DFT results

At the r²SCAN+D4 level, BiCl3 (P21/m) shows an interlayer sliding barrier of 4.57 meV/Å².

According to r²SCAN+rVV10, iron(III) oxide bromide (FeOBr) (Pmmn) has an interlayer sliding barrier of 4.41 meV/Å² and a sliding barrier ΔE_slide (larger value if there are two inequivalent gaps) of 4.41 meV/Å².

According to r²SCAN+rVV10, rhombohedral chromic chloride (R3̄) has an interlayer sliding barrier of 0.96 meV/Å² and a sliding barrier ΔE_slide (larger value if there are two inequivalent gaps) of 0.96 meV/Å².

According to r²SCAN+rVV10, CuSr₂O₂I₂ (I4/mmm) has an interlayer sliding barrier of 4.82 meV/Å² and a sliding barrier ΔE_slide (larger value if there are two inequivalent gaps) of 4.82 meV/Å².